Computed values

IrPt3Si4 (Pm), -2.25% equibiaxial strain in (001) by DFT (PBE) → longest distance from Ir to its first shell of neighbours 2.976 Å, strain normal to the (001) plane 2.087 %
Ir2PtNiSi4 (Pm), -2.4% biaxial strain in the (100) plane by DFT (PBE) → longest distance from Ir to its first shell of neighbours 2.897 Å, strain normal to the (100) plane 2.035 %
IrCuF8 (Imm2) by DFT (PBEsol) → longest distance from Ir to its first shell of neighbours 1.932 Å
RhIrO4 (Cmmm) by DFT (PBEsol) → longest distance from Ir to its first shell of neighbours 1.972 Å
La2Ir2Ga3Sb3 (Cm), -1% equibiaxial strain in (001) by DFT (PBE) → longest distance from Ir to its first shell of neighbours 2.638 Å, strain normal to the (001) plane 1.073 %
CaIrS2O (Cmcm), at 5 GPa by r2SCAN meta-GGA → longest distance from Ir to its first shell of neighbours 2.329 Å, change in volume -4.821 %
Mo4IrPt2Ag (Pmm2), -0.75% biaxial strain in the (001) plane by r2SCAN meta-GGA → longest distance from Ir to its first shell of neighbours 2.796 Å, strain normal to the (001) plane 0.589 %
IrCuAl2 (Cmme), +2.4% equibiaxial strain in (010) by DFT (PBEsol) → longest distance from Ir to its first shell of neighbours 3.245 Å, strain normal to the (010) plane -1.472 %